GaAs, defect pair of a Se substitutional on As and a missing As atom (Se(As)–v(As)), in the lowest form on its migration path
functional: HSE06
remark: the pair may not be bound; a rival form or path lies close; the same calculation in r2SCAN missed its lab check
algebraically smallest eigenvalue of Pij, the elastic dipole tensor, in the +2 charge state with EF at the valence-band edge (positive if the crystal expands): -7.1 eV
elastic dipole tensor, middle principal component, q = +2, EF at VBM, positive if the defect expands the lattice: 2.1 eV
largest principal value of the elastic dipole tensor in charge state +2 with the Fermi level at the VBM (positive for lattice expansion): 3.9 eV

AlCu [C2/m, #12], defect pair of interstitial N and a missing Cu atom (N(i)–v(Cu)), vacancy on the 2a Cu site, cell with β = 125°
functional: r²SCAN + defect scattering theory
remark: not checked against measurements
direction-averaged residual resistivity per atomic percent in the dilute limit: 26.1 μΩ cm per at.%
specific residual resistivity along the a axis (dilute limit): 33.3 μΩ cm per at.%
dilute-limit defect resistivity per at.% for current along b: 22.6 μΩ cm per at.%
residual resistivity increase per at.% of defects along [001], dilute limit: 20.9 μΩ cm per at.%

a 6-atom Al cluster on TiN(111), with a full layer of F in the places of the next N, lowest flat-lying form
functional: r²SCAN+rVV10
remark: an idealized termination
shortest Al-Al internuclear distance in the cluster: 2.57 Å
shortest interatomic distance to F in the surface: 2.94 Å
net Bader charge of the cluster: 0.34 e
ms of the cluster (Hirshfeld, net): 0.2 μ_B
cluster–substrate binding energy excluding the relaxation of the detached cluster (positive = bound): 0.88 eV

AlN [P63mc, #186], Al vacancy at the perfect basal screw dislocation, Burgers vector 1/3⟨11-20⟩, line along ⟨11-20⟩, core structure: shuffle set, in the middle of a six-membered ring, one defect per 12.4 Å of line
functional: HSE06 on r²SCAN geometries
remark: not checked against measurements
ε(+1/0) − E_VBM in the bulk: 1.02 eV
ε(0/-1) − E_VBM in the bulk: 2.04 eV
ε(-1/-2) − E_VBM in the bulk: 2.34 eV
ε(-2/-3) − E_VBM in the bulk: 2.79 eV

clean (-111)-oriented monoclinic HfO2 surface, W atom (in F4W; bonded to 4 F, and to 2 O of the surface) of the adsorbed product of the step WF5* → WF4* + F* (earlier: WF6 dissociates at its bond to F), coverage 0.76 per nm²
functional: r²SCAN ΔSCF on r²SCAN+rVV10 geometries
remark: its lab check passed, but had no case like this; its calibration, in a metal, may not carry over; the product may have lower forms; less sure, as electrons probably drifted into a level that the hole pulls down; less sure for a transition metal in a compound
W 4f7/2 core-level binding energy (CLBE, from the surface's pre-adsorption vacuum level, aligned to one measured peak): 41.68 eV

Li on Ru's site in amorphous Ru37Ta37N26, mean over sites
functional: r2SCAN
remark: not checked against measurements; a learned potential made the glass; only 2 sites gave a value
substitution energy relative to bulk Li and bulk Ru: 0.54 eV

Co(CO)3(NO) adsorbed on Co/Si-terminated CoSi(100) precovered with 5.1 CH3 per nm², 1.17 nm² cell
functional: optB88-vdW//rev-vdW-DF2
remark: the same calculation in rev-vdW-DF2 missed its lab check on clean surfaces; the surface itself rearranges; the layer rearranges into a higher form than its reference, and a lower one may exist; an adsorbed state may be short-lived
E_ads (negative if bound): -2.29 eV

Ni2Si [Pnma, #62], Li substitutional on Ni (Li(Ni)), the lowest of the inequivalent sites
functional: optB86b-vdW on r²SCAN geometries
remark: not checked against measurements
defect formation energy of dissolved Li, chemical potentials fixed by bulk Li and bulk Ni: 0.36 eV

sublimation of crystalline Dy(C5H5)2Cl as intact molecules, chain structure, space group P212121, 4 formula units per primitive cell
functional: r²SCAN+rVV10//rev-vdW-DF2
remark: the same calculation in rev-vdW-DF2 missed its lab check on differences between like compounds
ΔE_sub (static, no vibrations): 186.2 kJ/mol
ΔH_subl at T = 298 K: 179.5 kJ/mol

one Zr atom on free-standing monolayer 1H-MoSe2 with a vacancy of one Mo and all its six Se neighbours
functional: HSE06+rVV10 on r²SCAN+rVV10 geometries
remark: not checked against measurements; the empty opening is metastable; a trap on the path costs more to leave; leaving the opening costs more
penetration barrier through the sheet from the landing site: 0.00 eV

the reaction MoO2Br2* + Al* → MoO2Br* + AlBr* on Mo(110) precovered with 14.3 Al per nm², 1.12 nm² cell
functional: RPBE//rev-vdW-DF2
remark: an adsorbed state may be short-lived; it may split as it lands
transition-state energy relative to the separately adsorbed reactants: 0.44 eV

cubic Y2O3, interstitial H (H(i)), net spin 0 μB at charge +1 and 1 μB at charge 0
functional: DD-r²SCAN
remark: one charge is never the lowest (negative U)
mass-weighted structural difference ΔQ = (Σ mi ΔR_i²)^½ between charge states +1 and 0: 2.90 amu^½ Å
maximum displacement of any atom between the q = +1 and q = 0 geometries: 0.15 Å